crystal; space group; system; method; remark; result
hafnium diselenide; -; sheet; HSE06; -; calculated band gap 1.33 eV
TiHfSe₄; -; sheet; MS2; doubtful: the average over energy may be far from the value at the Fermi level itself, and can even change the other way; density of states within about 0.4 eV of the Fermi level 0.127 states/eV per atom
Ni₄WTi; C2/m, monoclinic; -; WC; -; density of states within about 0.2 eV of the Fermi level 0.628 states/eV per atom
magnesium cyanamide; C2/m, monoclinic; -; PBEsol; -; volume 10.8 Å³ per atom
CdHg3Se4; P-42m; Ga substituting for Hg (site 2 of 2), under -0.5% of biaxial strain in the (001) plane, 1 in 12; PET-OMAD-S (machine-learned potential); -; substitution energy -0.81 eV
HfTiCN; I4̄m2, tetragonal; substitutional bismuth on the titanium site (Bi(Ti)), substituted fraction x = 1/8; PET-OMAD-S (machine-learned potential); -; substitution energy 7.57 eV
TaHf₂C₃; I4/mmm, tetragonal; (001) surface plane, thickness t = 6.8 Å; PBEsol; -; surface energy 1.94 J/m²
CsSrBr3; Pnma; (001) surface, 8.1 Å film; revPBE+D3(BJ); doubtful: it includes the strain energy of another functional's geometry; surface energy 0.33 J/m²
1T-chromium ditelluride; -; sheet, 2-layer; rVV10; -; cleavage energy 0.62 J/m²
ZnInAlO4; R3m; (11-20) surface, 8.2 Å film; PBE; -; "mean distance to the nearest neighbour 1.924 Å; distance between the film's outermost nuclei 6.855 Å; shortest distance between two atoms 1.783 Å"
Au2AlGa3; Pn-3m; -; PBE; -; bulk modulus 74 GPa
NaLiH4O2Cl2; Cmcm; -; PBE; doubtful: the cell and its end members may not have kept one structure; energy of mixing from LiH2OCl and NaH2OCl in the Cmcm structure 4.324 meV/atom